PBE+D3(BJ) predicts that BiSbSeTe₂ (space group Pm, monoclinic) (+3% shear deformation between [010] and [100]) (remark: doubtful: the gap is so narrow that the bands may be crossed or inverted) has a calculated direct gap Eg,dir of 0.112 eV.